DFT results

[DFT (PBEsol)] Ni3Si4 (space group No. 12), +1.2% isotropic strain within the (010) plane (remark: doubtful: the k-mesh, or the interpolation on it, may be too coarse): N(E) within ~0.2 eV of E_F = 0.323 states/eV per atom
[PBEsol+SOC] Mn4SSe3 (space group No. 215) (remark: not the ground state): N(E) within ~0.2 eV of E_F = 0.544 states/eV per atom, maximum local spin moment = 4.242 μ_B, magnitude of the largest atomic orbital magnetic moment = 0.015 μ_B
[r2SCAN meta-GGA] A15 V3Si (space group Pm-3n): N(E) within ~0.2 eV of E_F = 1.442 states/eV per atom
[DFT (PBEsol)] GeOs4P3Sr2 (space group No. 38): N(E) within ~0.2 eV of E_F = 0.384 states/eV per atom
[DFT (PBEsol)] RhRu4 (space group No. 87): N(E) within ~0.2 eV of E_F = 0.976 states/eV per atom
[r2SCAN meta-GGA] Ag3AuBa2Ge4 (space group No. 115), at 6 GPa: N(E) within ~0.2 eV of E_F = 0.434 states/eV per atom
[DFT (PBEsol)] Au2SrZn2 (space group No. 129) (remark: doubtful): N(E) within ~0.2 eV of E_F = 0.451 states/eV per atom
[DFT (PBEsol)] Gd2InLi2 (space group No. 127): N(E) within ~0.2 eV of E_F = 0.962 states/eV per atom, spin polarisation near the Fermi level = -7.76 %, isotropic shear modulus μ (Hill approximation) = 15.38 GPa, polycrystalline Young's modulus (Hill) = 40.49 GPa, elastic stiffness c11 = 47.53 GPa, elastic stiffness c12 = 36.25 GPa
[DFT (PBEsol)] Pd5SeY (space group No. 123), -1.5% uniaxial strain parallel to [001]: N(E) within ~0.2 eV of E_F = 0.444 states/eV per atom, strain energy E_s = 1.177 meV atom⁻¹, axial stress under uniaxial loading (tensile positive) = -1.439 GPa
[r2SCAN meta-GGA] GaNNb3 (space group No. 63), (001) biaxial strain, ε_∥ = +1.6%, ε_⊥ = 0: N(E) within ~0.2 eV of E_F = 0.476 states/eV per atom, strain energy E_s = 10.76 meV atom⁻¹, average in-plane stress (tensile positive) = 7.147 GPa
[AM05] MnZnZr2 (space group No. 123), at 7.5 GPa: N(E) within ~0.2 eV of E_F = 0.748 states/eV per atom, average band velocity magnitude at E_F = 3.569 10⁵ m/s
[WC] Al3Hf2Ti2 (space group No. 191), -1.5% uniaxial strain parallel to [1-100]: N(E) within ~0.2 eV of E_F = 0.522 states/eV per atom